We ran DFT (PBEsol) on SnWO₅ (space group No. 8) (remark: doubtful) and found that its reciprocal of the direction-averaged inverse hole effective mass is 5.497 m₀. We ran SevenNet-0 (machine-learned potential) on β-pyrochlore CsW₂O₆ ((001)-plane biaxial strain: +2%) and found that its elastic strain energy is 7.403 meV per atom and its average in-plane stress (tensile positive) is 3.607 GPa. We ran SCAN on RuIn2 (space group Fddd) and found that its average DOS within approximately ±0.2 eV of the Fermi level is 0.101 states/eV per atom. When Mg₄TeSe₃ (space group No. 215) is calculated with PBEsol+D3, the C44 is 20.25 GPa, the Poisson's ratio (Hill) is 0.367, the longitudinal wave speed cL in a polycrystal is 4.427 km s⁻¹, the polycrystalline transverse sound velocity is 2.027 km s⁻¹ and the elastic Debye temperature θD is 225.1 K. We ran PET-OMAD-S (machine-learned potential) on NaLiHgTe₂ (space group No. 115) and found that its volume per atom is 30.2 Å³/atom. When ScLiZr₂O₆ (space group No. 121) is calculated with DFT (PBEsol), the volume per atom is 12.3 Å³/atom. When TiTa₂Si₆ (space group No. 21) (uniaxial strain ε = +1.6% along [100]) is calculated with DFT (PBEsol), the volume per atom is 14.3 Å³/atom. We ran SevenNet-0 (machine-learned potential) on Hf₃Co₄Ni₂Si₆ (space group No. 22) and found that its volume per atom is 13.5 Å³/atom. When Cr₃MnSe₄ (space group No. 10) is calculated with r2SCAN meta-GGA, the average DOS within approximately ±0.2 eV of the Fermi level is 0.717 states/eV per atom, the spin polarisation in the vicinity of the Fermi level is -21.47 % and the maximum atom-resolved spin moment is 4.041 Bohr magnetons. When Zr3N4 (space group I-43d) is calculated with DFT (PBEsol), the density ρ is 5.022 g/cc, the average nearest-neighbour interatomic distance is 2.063 Å, the lattice parameter a is 7.583 Å and the ⟨d⟩ from the Zr site to its 4 NNs is 2.063 Å. When Zr3N4 (phase not stated) is measured, the density is 5.9 g/cm³. We ran DFT (PBE) on an atomically thin sheet of InGaSe₂ (both in-plane lattice constants changed by -1.5%) (remark: doubtful) and found that its CBM depth below vacuum is 4.37 eV. When a sheet of SnPtS4 (+2.4% biaxial strain in its plane) is calculated with HSE06@PBE, the calculated minimum direct band gap is 2.602 eV.